SrAg5Al7 (Imm2); r²SCAN; volume-normalized absorption cross section of a small nanosphere in water (400–700 nm): 10 μm²/μm³; volume-normalized absorption cross section of a small nanosphere in water (700–1350 nm): 3.6 μm²/μm³
IrFe$_3$ (P6$_3$/mmc, #194); r²SCAN; orbital-resolved DOS at E$_F$ for Fe 3d (eV⁻¹ per Fe atom): 0.72; orbital-resolved DOS at E$_F$ for Ir 5d (eV⁻¹ per Ir atom): 0.36
Zn$_5$Rb$_2$As$_4$ (Cmcm, #63); r²SCAN; modulus of rigidity (G): 31.8 GPa; E: 78.8 GPa; Poisson's ratio: 0.24; density: 5.45 g cm⁻³; bulk modulus B: 50.0 GPa; elastic anisotropy index Aᵁ: 0.30
Eu$_2$Cl$_5$ (C2/c, #15); r2SCAN+rVV10; N(E$_F$): 1.48 per eV per atom
Ti$_2$MnO$_5$ (C2/c, #15); r2SCAN+U; elastic stiffness C11: 274 GPa; elastic stiffness C12: 132 GPa; elastic stiffness C13: 131 GPa; elastic stiffness C22: 291 GPa; elastic stiffness C23: 91.1 GPa; elastic stiffness C33: 300 GPa
C14H12N2O8 (P-1); r2SCAN+rVV10; elastic stiffness C45: 16.1 GPa; elastic stiffness C46: 16.1 GPa; elastic stiffness C56: 7.5 GPa
AlMg$_3$La$_4$ (R-3m, #166); r²SCAN; average QTAIM atomic volume of La: 30.6 Å^3; average QTAIM atomic volume of Mg: 27.6 Å^3; average QTAIM atomic volume of Al: 37.8 Å^3
Hg$_2$Ba$_5$Sb$_4$O$_2$ (C2/m, #12); HSE06; calculated bandgap: 0.05 eV
Cd$_2$Ge$_2$As$_3$P (C2, #5); r2SCAN+rVV10 shifted to the HSE06 gap; long-wavelength index of refraction: 3.48; optical permittivity ε$_{opt}$: 12.1; index of refraction n for 589 nm light: 4.61; birefringence Δn at long wavelengths: 0.058; birefringence Δn at 589 nm: 0.288; optical absorption edge at 1 μm⁻¹ (direct transitions only): 1.05 eV
L12 ZrPt3 (Pm-3m); r²SCAN; imaginary part of the dielectric constant due to interband transitions at 0.5 eV: 0.09; imaginary part of the dielectric constant due to interband transitions at 0.75 eV: 3.3; imaginary part of the dielectric constant due to interband transitions at 1 eV: 9.2; imaginary part of the dielectric constant due to interband transitions at 1.25 eV: 18; imaginary part of the dielectric constant due to interband transitions at 1.5 eV: 29; imaginary part of the dielectric constant due to interband transitions at 2 eV: 34
IrNi$_2$Si (Fmmm, #69); r²SCAN; Ni 3d PDOS per atom integrated over occupied states: 8.8; occupied Ni 3d band center relative to the Fermi level: -2.20 eV; Ir 5d PDOS per atom integrated over occupied states: 8.1; occupied Ir 5d band center relative to the Fermi level: -3.73 eV; Si 3p PDOS per atom integrated over occupied states: 2.9; occupied Si 3p band center relative to the Fermi level: -5.32 eV
Sr2FeNpO6 (P21/c); r2SCAN+U; cell volume per atom: 13.8 Å³/atom